HSE06 ΔSCF on r2SCAN geometries gives an O atom (neighbours Zn at 1.93 Å (which has 4 O), Zn at 2.04 Å (4 O), In at 2.21 Å (5 O), In at 2.47 Å (6 O); 2.46 Å from the defect) at an O vacancy (charge 0; the missing O was bonded to 2 In and 2 Zn; nearest metals Zn at 1.7 Å, In at 1.8 Å, In at 2.1 Å, Zn at 2.3 Å and Zn at 3.0 Å) in amorphous InZnO_x (In/Zn = 1/1) (remark: not checked against measurements; a learned potential made the glass) an O 1s binding energy relative to the average for oxygen in the defect-free film of 0.11 eV.

PBEsol ΔSCF on HSE06 geometries gives an O atom (bonded to 2 Si at 1.60 to 1.68 Å with an angle of 137°; 1.6 Å from the defect's centre; 0.2 Å into the Si from the interface) at a Si dangling bond (backed by two Si and one O) (charge +1; 1.1 Å into the Si from the interface) in a stack of HfSiO$_4$/Si(001) interface (remark: atoms' shifts narrowly missed their lab check; one small model of the interface; includes this model's interface dipole) a ΔBE(O 1s) vs. the interior mean of defect-free amorphous HfSiO$_4$ of 0.19 eV, an oxygen 1s chemical shift excluding final-state screening, referred to the average photoemission line inside the amorphous HfSiO$_4$ film without the defect of 1.08 eV and a final-state relaxation component of the oxygen 1s photoemission shift from the average line inside the amorphous HfSiO$_4$ before the defect is introduced of -0.89 eV.

LAK ΔSCF on r2SCAN geometries gives an O atom (neighbours In at 2.08 Å (which has 6 O), In at 2.11 Å (6 O), In at 2.13 Å (5 O); 2.84 Å from the defect) at an O vacancy holding one H (charge -1; as H on metal; the missing O was bonded to 2 In and 1 Ga; nearest metals In at 1.9 Å, In at 2.0 Å, Ga at 2.8 Å, In at 3.4 Å and In at 3.4 Å) in amorphous InGaO_x (In/Ga = 2/1) (remark: not checked against measurements; a learned potential made the glass; it may ionize in a larger cell; metals trap two of the electrons, and in HSE06 such forms are almost never as stable as charge +1; includes a lasting rearrangement of the glass; without the cell's charged background, about 0.2 eV higher per unit of positive charge) an O 1s binding energy relative to the average for oxygen in the defect-free film of -0.67 eV.

r2SCAN ΔSCF on r2SCAN+rVV10 geometries gives an O atom (bonded to C and Si, and to Mg of the surface; one of 4 alike) of intact adsorbed Si(OEt)4 on bare MgO(100) (coverage 0.71 per nm²) (remark: not checked against measurements) a ΔBE(O 1s) vs. O bonded to C and Si in TEOS(g) of -1.12 eV, an initial-state part of the O 1s shift (relative to O bonded to C and Si in gaseous Si(OEt)4) of -0.05 eV and a final-state (screening) part of the O 1s shift (relative to O bonded to C and Si in gaseous Si(OEt)4) of -1.07 eV.

HSE06 ΔSCF on r2SCAN geometries predicts that an O atom (of a hydroxyl; neighbours Ga at 1.99 Å (which has 5 O), Zn at 2.09 Å (5 O); H at 0.974 Å; 0.97 Å from the defect) at interstitial H (charge -1; as a hydroxyl; nearest metals Ga at 2.5 Å, Ga at 2.5 Å, Ga at 2.5 Å, Zn at 2.6 Å and Ga at 3.2 Å) in amorphous GaZnO_x (Ga/Zn = 5/1) (remark: a learned potential made the glass; metals trap two of the electrons; without the cell's charged background, about 0.2 eV higher per unit of positive charge) has an O 1s binding energy relative to the average for oxygen in the defect-free film of 0.59 eV.

HSE06 ΔSCF on r2SCAN+rVV10 geometries predicts that an O atom (bonded to 2 O, and to Zr of the surface) of intact adsorbed O3 on bare m-ZrO$_2$(-111) surface (adsorbate coverage of 0.75 per nm²) (remark: not checked against measurements; less sure, as electrons probably drifted into a level that the hole pulls down) has a ΔE$_B$(O 1s) vs. gaseous O$_3$ (O bonded to 2 O) of -7.31 eV.

r2SCAN ΔSCF on r2SCAN+rVV10 geometries predicts that an O atom (in C2H6InO; bonded to H and In, and to Zn of the surface) of the adsorbed product of the step O-InEt2* + H2O → O-InEt(OH)* + C2H6 (earlier: InEt3 binds at O-H and loses Et as C2H6) on hydroxylated wz-ZnO(0001) (5.6 μ-OH nm⁻²) (adsorbate coverage of 0.92 per nm²) (remark: not checked against measurements; the slab has an unscreened polarization field; the product may have lower forms) has an O 1s binding energy shift relative to O bonded to 2 H in gas-phase H$_2$O of -5.25 eV, an O 1s binding-energy shift excluding final-state relaxation, relative to O coordinated to 2 H in gaseous H$_2$O of -1.70 eV and a final-state term of ΔBE(O 1s) vs. gas-phase H$_2$O (reference O bonded to 2 H) of -3.55 eV.

HSE06 ΔSCF on r2SCAN geometries gives an O atom (neighbours In at 2.06 Å (which has 5 O), In at 2.18 Å (6 O), In at 2.19 Å (5 O), In at 2.25 Å (5 O); 2.39 Å from the defect) at an O vacancy holding two H (charge 0; as two H on metals; the missing O was bonded to 4 In; nearest metals In at 1.9 Å, In at 2.1 Å, In at 2.4 Å, In at 2.6 Å and In at 3.4 Å) in amorphous In-Zn oxide (In:Zn = 2:1) (remark: not checked against measurements; a learned potential made the glass) an O 1s binding energy relative to the average for oxygen in the defect-free film of 0.36 eV.

r2SCAN ΔSCF on HSE06 geometries gives an O atom (bonded to 3 Hf at 2.05 to 2.37 Å; 5.3 Å from the defect's centre; 2.5 Å into the amorphous HfO2 from the interface) at interstitial H (charge -1; 1.8 Å into the amorphous SiO2 from the interface) in a stack of a-HfO$_2$/a-SiO$_2$ stack (remark: atoms' shifts narrowly missed their lab check; one small model of the interface) an O 1s binding energy shift with respect to the same atom without the defect of -0.13 eV.

PBEsol ΔSCF on HSE06 geometries gives an O atom (bonded to 2 Si at 1.62 to 1.67 Å with an angle of 119°; 3.1 Å from the defect's centre; 0.4 Å into the amorphous SiO2 from the interface) at a Ge dangling bond (backed by two Si and one Ge) (charge 0; spin moment 1 μB; 1.4 Å into the Si0.25Ge0.75 from the interface) in a stack of SiO2 on relaxed Si0.25Ge0.75(001) (remark: atoms' shifts narrowly missed their lab check; one small model of the interface; the alloy is an ordered stand-in; the mean of any spin-split line) an O 1s binding energy shift with respect to the same atom without the defect of -0.05 eV.

r2SCAN ΔSCF predicts that a complex of Y on the Hf site and W on the Hf site in HfZrO$_4$ (space group Pc) (polar orthorhombic phase, Hf and Zr in alternate (001) planes, charge +1, atom: O with 1 W at 1.82 Å, 1 Zr at 2.36 Å and 1 Y at 2.40 Å, 1.8 Å from the defect) (remark: such values missed their lab check) has an O 1s core-level shift relative to the same site in the perfect crystal of 1.16 eV, an O 1s BE shift referenced to the mean over O sites in the pristine host of 0.94 eV, an initial-state contribution to the O 1s core-level shift relative to the same site in the perfect crystal of 1.55 eV and a core-hole screening component of the oxygen 1s XPS chemical shift vs. the same crystallographic site in the defect-free crystal of -0.39 eV.

PBEsol ΔSCF on r2SCAN+rVV10 geometries predicts that an O atom (in C5H7O2; bonded to C, and to 2 La of the surface) of reacted acetylacetone (enol) (split into C5H7O2 (on La) and H (on O)) on hydroxylated hexagonal La2O3(0001), with 10.0 OH per nm² (coverage 0.83 per nm²) (remark: not checked against measurements; one of several forms of this termination; the surface is metastable, as it has a lower form; other products may be lower; a little less sure, as it converged slowly) has an O 1s XPS chemical shift from O bound to C in gas-phase acetylacetone (Hacac) of -1.98 eV.